cubic ZnS(110)/ZnSiAs2(110) junction by r2SCAN+rVV10 (remark: not checked against measurements) → valence offset (film less substrate) -1.33 eV, conduction offset (film less substrate) 0.05 eV
a-Hf0.9Si0.1O2 deposited on ML WSe2 by dielectric-dependent PBE0 (remark: a learned potential made the glass; this method failed its lab check) → calculated insulator gap 6.480 eV
BaS3(001)/ScNbO4(010) junction by r2SCAN+rVV10 with HSE06 band edges → valence offset (film less substrate) 2.21 eV, conduction offset (film less substrate) -0.47 eV
Pm-3m TbMg(110) on Pnma GeSe(001) by r2SCAN+rVV10 → shortest distance across 2.62 Å, interface dipole -1.17 eV